epsilon-dititanium nitride by G0W0@r2SCAN -> inelastic lifetime τ of 2 eV electrons in the G0W0 approximation 5.5 fs, G₀W₀ IMFP for 2 eV electrons 1.3 nm, G₀W₀ IMFP for 5 eV electrons 0.2 nm, G0W0 hole lifetime at 2 eV 3.6 fs, inelastic mean free path (IMFP) of 2 eV holes from G₀W₀ 1.0 nm
KCu6P2 (P4/mmm) by G0W0@r2SCAN -> inelastic lifetime τ of 2 eV electrons in the G0W0 approximation 6.7 fs, G₀W₀ IMFP for 2 eV electrons 5.3 nm, G₀W₀ IMFP for 5 eV electrons 1.8 nm, G0W0 hole lifetime at 2 eV 7.8 fs, inelastic mean free path (IMFP) of 2 eV holes from G₀W₀ 0.7 nm